{"compound": "Ba2PdGe3", "space_group": "Fmmm", "method": "r2SCAN", "ε1 at 633 nm": 4.1, "absorptive part ε2 of the complex permittivity for 633 nm light": 8.9}
{"compound": "CuPdZn6", "space_group": "R-3m", "method": "r2SCAN", "ε1 at 633 nm": -3.6, "absorptive part ε2 of the complex permittivity for 633 nm light": 16}
{"compound": "Sc5Si3", "space_group": "P6_3/mcm", "method": "r2SCAN", "ε1 at 633 nm": 4.4, "absorptive part ε2 of the complex permittivity for 633 nm light": 20}
{"compound": "Ge2Ni4Sc3Si2", "space_group": "Immm", "method": "r2SCAN", "ε1 at 633 nm": 4.1, "absorptive part ε2 of the complex permittivity for 633 nm light": 21}
{"compound": "Ca2PdPt4Sn3", "space_group": "P-4m2", "method": "r2SCAN", "ε1 at 633 nm": -6.6, "absorptive part ε2 of the complex permittivity for 633 nm light": 15}
{"compound": "PtSnTe4", "space_group": "P2/m", "method": "r²SCAN+rVV10", "ε1 at 633 nm": 0.86, "absorptive part ε2 of the complex permittivity for 633 nm light": 30}
{"compound": "PdPt2Ga2", "space_group": "C2/m", "method": "r2SCAN", "ε1 at 633 nm": -7.3, "absorptive part ε2 of the complex permittivity for 633 nm light": 16}
{"compound": "Zr2AsPS2", "space_group": "Imm2", "method": "r2SCAN", "ε1 at 633 nm": 19, "absorptive part ε2 of the complex permittivity for 633 nm light": 8.3}
{"compound": "AlAu6In", "space_group": "C2/m", "method": "r2SCAN", "ε1 at 633 nm": -16, "absorptive part ε2 of the complex permittivity for 633 nm light": 13}
{"compound": "CaNPRh", "space_group": "P4/nmm", "method": "r2SCAN", "ε1 at 633 nm": 5.2, "absorptive part ε2 of the complex permittivity for 633 nm light": 2.7}
{"compound": "CaMg6Zn6", "space_group": "P6/mmm", "method": "r2SCAN", "ε1 at 633 nm": -25, "absorptive part ε2 of the complex permittivity for 633 nm light": 25}
{"compound": "Ag6Mg5Ni", "space_group": "Immm", "method": "r2SCAN", "ε1 at 633 nm": -17, "absorptive part ε2 of the complex permittivity for 633 nm light": 11}
{"compound": "Hf6InN", "space_group": "R-3", "method": "r2SCAN", "ε1 at 633 nm": 0.74, "absorptive part ε2 of the complex permittivity for 633 nm light": 20}
{"compound": "Au3Mg3Zn2", "space_group": "Immm", "method": "r2SCAN", "ε1 at 633 nm": -22, "absorptive part ε2 of the complex permittivity for 633 nm light": 14}
{"compound": "V2MoSn", "space_group": "P4/mmm", "method": "r2SCAN", "ε1 at 633 nm": 11, "absorptive part ε2 of the complex permittivity for 633 nm light": 30}
{"compound": "AgPt3Zr8", "space_group": "P4/mmm", "method": "r2SCAN", "ε1 at 633 nm": -3.8, "absorptive part ε2 of the complex permittivity for 633 nm light": 29}
{"compound": "Au4Ba3Si4", "space_group": "C2/m", "method": "r2SCAN", "ε1 at 633 nm": -3.7, "absorptive part ε2 of the complex permittivity for 633 nm light": 12}
{"compound": "FeNb2V3", "space_group": "P6_3/mmc", "method": "r2SCAN", "ε1 at 633 nm": 3.3, "absorptive part ε2 of the complex permittivity for 633 nm light": 37}
{"compound": "InPt2SnSr", "space_group": "P2_1/m", "method": "r2SCAN", "ε1 at 633 nm": -11, "absorptive part ε2 of the complex permittivity for 633 nm light": 15}
{"compound": "Au7ZnIn2Sb2", "space_group": "I4/mmm", "method": "r2SCAN", "ε1 at 633 nm": -22, "absorptive part ε2 of the complex permittivity for 633 nm light": 18}
{"compound": "NiPdAs4", "space_group": "P21/c", "method": "r2SCAN", "ε1 at 633 nm": 12, "absorptive part ε2 of the complex permittivity for 633 nm light": 34}
{"compound": "RuV2W", "space_group": "Fm-3m", "method": "r2SCAN", "ε1 at 633 nm": 2.7, "absorptive part ε2 of the complex permittivity for 633 nm light": 35}
{"compound": "CaAu2Ge2", "space_group": "I4/mmm", "method": "r2SCAN", "ε1 at 633 nm": 4.7, "absorptive part ε2 of the complex permittivity for 633 nm light": 9.4}
{"compound": "MgRh3Zn4", "space_group": "P4/mmm", "method": "r2SCAN", "ε1 at 633 nm": -5.3, "absorptive part ε2 of the complex permittivity for 633 nm light": 20}